First-principles data

MgPb₇Se₈ (space group P1̄, #2), tin substitutional on lead (SnPb) (site 3 of 4), sublattice concentration 1/14 by r²SCAN => lattice constant a 4.297 Å, lattice constant b 7.484 Å, lattice constant c 14.27 Å, mean distance from the doped site to its 6 nearest neighbours 3.010 Å, change in volume per atom -0.521 %